{"formula": "ZnHfO3", "sg": "R3c", "xc": "HSE06", "lowest optical phonon at the zone centre (negative if imaginary) [cm⁻¹]": 83.38}
{"formula": "K5AuBi2", "sg": "R-3m", "xc": "PBEsol", "lowest optical phonon at the zone centre (negative if imaginary) [cm⁻¹]": 25.87}
{"formula": "monoclinic UCsO3Br", "sg": "P21/m, monoclinic", "xc": "PBEsol", "lowest optical phonon at the zone centre (negative if imaginary) [cm⁻¹]": 27.96, "mean electronic relative permittivity": 3.834, "long-wavelength refractive index (mean over directions)": 1.958}
{"formula": "orthorhombic intermetallic Ni3Co2", "sg": "Cmmm, orthorhombic", "xc": "PBEsol", "lowest optical phonon at the zone centre (negative if imaginary) [cm⁻¹]": 29.91}
{"formula": "tetragonal Sr4ZnO5 (strontium zinc oxide)", "sg": "I4, tetragonal", "xc": "rigid-ion Morse (force field)", "lowest optical phonon at the zone centre (negative if imaginary) [cm⁻¹]": -58.75}
{"formula": "tetragonal BaInAlO4 (barium indium aluminum oxide)", "sg": "I4mm, tetragonal", "xc": "vdW-DF-cx", "lowest optical phonon at the zone centre (negative if imaginary) [cm⁻¹]": -94.73}
{"formula": "orthorhombic intermetallic Ni2Co5Cu", "sg": "Cmmm, orthorhombic", "xc": "PBEsol", "lowest optical phonon at the zone centre (negative if imaginary) [cm⁻¹]": 120.0}
{"formula": "rhombohedral LiN3 (lithium azide)", "sg": "R-3m, rhombohedral", "case": "[0001], [1-100] shear strain component = +2.25%", "xc": "PBEsol", "lowest optical phonon at the zone centre (negative if imaginary) [cm⁻¹]": 107.3, "mean electronic relative permittivity": 2.835, "long-wavelength refractive index (mean over directions)": 1.684}
{"formula": "cubic intermetallic RuIr7", "sg": "Fm-3m, cubic", "xc": "PET-OMat-S (machine-learned potential)", "lowest optical phonon at the zone centre (negative if imaginary) [cm⁻¹]": 100.9}
{"formula": "cubic intermetallic LaHg2Tl", "sg": "Fm-3m, cubic", "xc": "PBEsol", "lowest optical phonon at the zone centre (negative if imaginary) [cm⁻¹]": 70.46}
{"formula": "monoclinic InSbCl6", "sg": "C2/m, monoclinic", "xc": "PET-MAD-S 1.6 (machine-learned potential)", "lowest optical phonon at the zone centre (negative if imaginary) [cm⁻¹]": -58.04}
{"formula": "CoPt4", "sg": "I4/mmm", "xc": "MACE-MPA-0 (machine-learned potential)", "lowest optical phonon at the zone centre (negative if imaginary) [cm⁻¹]": 65.95}
{"formula": "monoclinic intermetallic Fe2Pd8Ni", "sg": "C2/m, monoclinic", "xc": "EAM (force field)", "lowest optical phonon at the zone centre (negative if imaginary) [cm⁻¹]": 88.65}
{"formula": "tetragonal YHfSb (yttrium hafnium antimonide)", "sg": "P4/nmm, tetragonal", "xc": "WC", "lowest optical phonon at the zone centre (negative if imaginary) [cm⁻¹]": 85.74}
{"formula": "monoclinic intermetallic CuCo4Ni3", "sg": "C2/m, monoclinic", "xc": "SevenNet-l3i5 (machine-learned potential)", "lowest optical phonon at the zone centre (negative if imaginary) [cm⁻¹]": 102.0}
{"formula": "tetragonal Fe3GeO4", "sg": "I-42m, tetragonal", "xc": "SevenNet-0 (machine-learned potential)", "remark": "not the ground state", "lowest optical phonon at the zone centre (negative if imaginary) [cm⁻¹]": 34.47}
{"formula": "hexagonal Ni5Si (nickel silicide)", "sg": "P-62m, hexagonal", "xc": "PET-OMat-S (machine-learned potential)", "lowest optical phonon at the zone centre (negative if imaginary) [cm⁻¹]": 130.8}
{"formula": "trigonal VFeGaC (vanadium iron gallium carbide)", "sg": "P-3m1, trigonal", "xc": "MACE-MPA-0 (machine-learned potential)", "lowest optical phonon at the zone centre (negative if imaginary) [cm⁻¹]": 69.28}
{"formula": "monoclinic LuCa2SbO6", "sg": "C2/m, monoclinic", "xc": "MACE-MPA-0 (machine-learned potential)", "lowest optical phonon at the zone centre (negative if imaginary) [cm⁻¹]": 69.56}
{"formula": "tetragonal intermetallic Hf5Zn2Al", "sg": "I4/mmm, tetragonal", "xc": "PBEsol", "lowest optical phonon at the zone centre (negative if imaginary) [cm⁻¹]": 87.68}
{"formula": "tetragonal cesium superoxide", "sg": "I4/mmm, tetragonal", "xc": "r²SCAN", "lowest optical phonon at the zone centre (negative if imaginary) [cm⁻¹]": 135.5}
{"formula": "Fe9Co2Mn", "sg": "P4/mmm", "xc": "SevenNet-0 (machine-learned potential)", "lowest optical phonon at the zone centre (negative if imaginary) [cm⁻¹]": 29.69}
{"formula": "orthorhombic PdSiSe", "sg": "Pca21, orthorhombic", "xc": "PBEsol", "lowest optical phonon at the zone centre (negative if imaginary) [cm⁻¹]": 108.1}
{"formula": "tetragonal intermetallic Ba6MgCu", "sg": "I4/mmm, tetragonal", "xc": "PBEsol", "lowest optical phonon at the zone centre (negative if imaginary) [cm⁻¹]": 33.15}
{"formula": "CdPb3S3Se", "sg": "R3m", "xc": "SevenNet-l3i5 (machine-learned potential)", "lowest optical phonon at the zone centre (negative if imaginary) [cm⁻¹]": 28.63}
{"formula": "orthorhombic intermetallic CoPt3Ni4", "sg": "Imm2, orthorhombic", "xc": "PET-OMat-S (machine-learned potential)", "lowest optical phonon at the zone centre (negative if imaginary) [cm⁻¹]": 90.49}
{"formula": "orthorhombic intermetallic Nb3Ru5Cu4", "sg": "Pmmm, orthorhombic", "xc": "MACE-MPA-0 (machine-learned potential)", "lowest optical phonon at the zone centre (negative if imaginary) [cm⁻¹]": 89.42}
{"formula": "orthorhombic intermetallic MnAuNiAl", "sg": "Pmmm, orthorhombic", "xc": "PBEsol", "remark": "not the ground state", "lowest optical phonon at the zone centre (negative if imaginary) [cm⁻¹]": 64.11}
{"formula": "rhombohedral ZrB2C", "sg": "R-3m, rhombohedral", "case": "at the lattice parameters of UB2C", "xc": "r²SCAN", "lowest optical phonon at the zone centre (negative if imaginary) [cm⁻¹]": -90.44}
{"formula": "rhombohedral CaTiH4 (calcium titanium hydride)", "sg": "R-3m, rhombohedral", "xc": "HSE06", "lowest optical phonon at the zone centre (negative if imaginary) [cm⁻¹]": 173.7}
{"formula": "rhombohedral KSbF6 (potassium hexafluoroantimonate)", "sg": "R-3, rhombohedral", "case": "at the lattice parameters of KUF6", "xc": "SevenNet-l3i5 (machine-learned potential)", "lowest optical phonon at the zone centre (negative if imaginary) [cm⁻¹]": 34.52}
{"formula": "tetragonal NaAgC2 (sodium silver carbide)", "sg": "P42/mmc, tetragonal", "xc": "LDA", "lowest optical phonon at the zone centre (negative if imaginary) [cm⁻¹]": -94.45}